compound & system & method & remark & E_seg (best site, relative to the matching site in bulk Al3Sc, negative if bound) [eV] \\
\hline
Cu substituting for Al at the Σ3 (112)[1-10] symmetric tilt grain boundary in L12 Al3Sc & 0.61 solute atoms per nm² & GGA-PBEsol & not checked against measurements; the solute's site lies off the boundary plane & -0.05 \\